Simulation summary

When the gas-phase reaction Ti(iBu)4 → TiH(iBu)3 + Me2C=CH2 is calculated with r²SCAN-D4//PBE0-D3(BJ) (remark: not checked against measurements), the molar enthalpy of reaction, Δ_rH_m, at 298 K is 120.7 kJ/mol.

We ran r²SCAN-D4//ωB97X-D3(BJ) on the gas-phase reaction Si(CH3)3(N(CH3)2) + Si(OCH3)(OSiH3)3 → Si(CH3)3(OSi(OSiH3)3) + N(CH3)3 (second reactant: a molecular model of a methoxy group; surface modeled: silica) (remark: not checked against measurements) and found that its H(products) − H(reactants) at 298 K is -117.5 kJ/mol.

We ran rev-vdW-DF2//PBE0-D3(BJ) on the gas-phase reaction Zn(C2H5)I → Zn(C2H5) + I (remark: not checked against measurements) and found that its 298 K enthalpy of reaction is 312.1 kJ/mol.

When the gas-phase abstraction TiI4 + SiH3 → TiI3 + SiH3I is calculated with r²SCAN-D4//ωB97X-D3(BJ) (remark: the same calculation in ωB97M-V missed its lab check on transition metals' reaction enthalpies), the H(products) − H(reactants) at 298 K is -44.4 kJ/mol.

When the gas-phase reaction BCl3 + NH3 → BCl2NH2 + HCl is calculated with r²SCAN-D4//ωB97X-D3(BJ), the H(products) − H(reactants) at 298 K is -51.0 kJ/mol.

We ran PBE0-D3(BJ)//ωB97X-D3(BJ) on the gas-phase reaction HCl + Si(NH2)(OSiH3)3 → NH3 + SiCl(OSiH3)3 (second reactant: a molecular model of an amino group on oxide; surface modeled: silicon oxynitride) (remark: not checked against measurements) and found that its H(products) − H(reactants) at 298 K is -31.6 kJ/mol.

We ran r²SCAN-D4//PBE0-D3(BJ) on the gas-phase reaction Al(CH3)BrCl → AlBr + CH3Cl (remark: not checked against measurements) and found that its 298 K enthalpy of reaction is 312.6 kJ/mol.

We ran r²SCAN-D4//PBE0-D3(BJ) on the gas-phase reaction Zn(NEt2)2 → ZnH(NEt2) + EtN=CHMe (remark: not checked against measurements) and found that its molar enthalpy of reaction, Δ_rH_m, at 298 K is 89.4 kJ/mol.

We ran PW6B95-D3(BJ)//ωB97X-D3(BJ) on NbI5 + AlH3 → NbHI4 + AlH2I (gas-phase ligand exchange) (remark: not checked against measurements) and found that its H(products) − H(reactants) at 298 K is -59.3 kJ/mol.

We ran CCSD(T)//PBE0-D3(BJ) on the gas-phase reaction InH2(NEt2) → InH2(NHEt) + C2H4 (remark: not checked against measurements) and found that its molar enthalpy of reaction, Δ_rH_m, at 298 K is 71.3 kJ/mol.

When the gas-phase reaction AlH2(OiPr) → AlH + iPrOH is calculated with CCSD(T)//PBE0-D3(BJ) (remark: not checked against measurements), the molar enthalpy of reaction, Δ_rH_m, at 298 K is 251.7 kJ/mol.

When the gas-phase reaction Co(iPr-amd)2 → Co(CH3CH(CH3)NC(CH3)NCHCH3)(iPr-amd) + CH3 (iPr-amd: N,N'-diisopropylacetamidinate) is calculated with rev-vdW-DF2//PBE0-D3(BJ) (remark: not checked against measurements; a ground state's spin is unsure), the 298 K enthalpy of reaction is 233.7 kJ/mol.

When the gas-phase reaction WF6 → WF5 + F is calculated with CCSD(T)//PBE0-D3(BJ), the 298 K enthalpy of reaction is 492.7 kJ/mol.

We ran r²SCAN-D4//ωB97X-D3(BJ) on the gas-phase addition MoO2(acac)2 + NH3 → MoO(acac)2(NH2)(OH) (acac: acetylacetonate) (remark: not checked against measurements) and found that its H(products) − H(reactants) at 298 K is 57.5 kJ/mol.

When vapor-phase Si2H6 addition to MoO2Br2 producing MoO(SiH3O)(SiH3)Br2 is calculated with CCSD(T)//ωB97X-D3(BJ) (remark: not checked against measurements), the H(products) − H(reactants) at 298 K is -57.6 kJ/mol.

When the gas-phase reaction Al(CH3)3 + Si(OH)(NH2)3 → Al(OSi(NH2)3)(CH3)2 + CH4 (second reactant: a molecular model of a silanol on nitride; surface modeled: silicon nitride) is calculated with PW6B95-D3(BJ)//ωB97X-D3(BJ) (remark: not checked against measurements; the new group bends back onto the metal, which a surface may not allow), the H(products) − H(reactants) at 298 K is -214.2 kJ/mol.

We ran r²SCAN-D4//ωB97X-D3(BJ) on the gas-phase reaction Si(CH3)3(OCH3) + SiH(OSiH3)3 → SiH(CH3)3 + Si(OCH3)(OSiH3)3 (second reactant: a molecular model of a hydride; surface modeled: silica) (remark: not checked against measurements) and found that its H(products) − H(reactants) at 298 K is -16.6 kJ/mol.

We ran r²SCAN-D4//PBE0-D3(BJ) on the gas-phase reaction WO2Br2 → WOBr2 + O (remark: not checked against measurements; a ground state's spin is unsure) and found that its 298 K enthalpy of reaction is 698.7 kJ/mol.

We ran PW6B95-D3(BJ)//ωB97X-D3(BJ) on the gas-phase reaction Si(CH3)3(N(CH3)2) + SiF(OH)(OSiH3)2 → Si(CH3)3(OSiF(OSiH3)2) + HN(CH3)2 (second reactant: a molecular model of a silanol beside a fluoride; surface modeled: silica) (remark: not checked against measurements) and found that its H(products) − H(reactants) at 298 K is -79.7 kJ/mol.

We ran CCSD(T)//PBE0-D3(BJ) on the gas-phase reaction GaH2(OtBu) → GaH + tBuOH (remark: not checked against measurements) and found that its molar enthalpy of reaction, Δ_rH_m, at 298 K is 123.7 kJ/mol.

When the gas-phase reaction Al(acac)Cl2 → Al(CH3C(O)CHC(CH2)O)Cl2 + H (acac: acetylacetonate) is calculated with ωB97M-V//PBE0-D3(BJ) (remark: not checked against measurements), the 298 K enthalpy of reaction is 392.8 kJ/mol.

When the gas-phase reaction HCl + Si(OH)(OSiH3)3 → H2O + SiCl(OSiH3)3 (second reactant: a molecular model of a lone silanol; surface modeled: silica) is calculated with PW6B95-D3(BJ)//ωB97X-D3(BJ) (remark: not checked against measurements), the H(products) − H(reactants) at 298 K is 12.2 kJ/mol.

We ran r²SCAN-D4//ωB97X-D3(BJ) on the gas-phase insertion reaction of SiH2 with WBr5 giving W(SiH2Br)Br4 (remark: the same calculation in ωB97M-V missed its lab check on transition metals' reaction enthalpies; strong spin-orbit coupling is left out; the bond is only partly broken in the product) and found that its H(products) − H(reactants) at 298 K is -265.1 kJ/mol.

We ran CCSD(T)//ωB97X-D3(BJ) on the gas-phase reaction Al(CH3CH(CH3)O)(CH3)2 + SiH3OH → Al(CH3CH(CH3)O)(OSiH3)(CH3) + CH4 (second reactant: a molecular model of a lone silanol, in its smallest model; surface modeled: silica) (remark: not checked against measurements) and found that its H(products) − H(reactants) at 298 K is -169.4 kJ/mol.